NiMgP in P4/nmm, calcium-for-magnesium substitution, 1 in every 16 substituted
functional: SG4
density of states N(E) averaged over approximately E_F ± 0.4 eV: 0.538 states/eV per atom

Ta3B2 in P4/mbm, titanium-for-tantalum substitution (12-fold site), 1 in every 18 substituted
functional: r2SCAN meta-GGA
density of states N(E) averaged over approximately E_F ± 0.4 eV: 0.304 states/eV per atom

Fe4LuB in P6/mmm, neutral lutetium antisite on the iron site (12-fold site), 36-atom simulation cell
functional: DFT (PBEsol)
density of states N(E) averaged over approximately E_F ± 0.4 eV: 0.904 states/eV per atom
degree of spin polarisation around E_F: -19.98 %
net spin magnetization integrated over the cell: 36.63 μ_B
maximum local spin moment: 2.187 μ_B

Cu3AsS4 in P-43m
functional: r2SCAN meta-GGA
density of states N(E) averaged over approximately E_F ± 0.4 eV: 0.332 states/eV per atom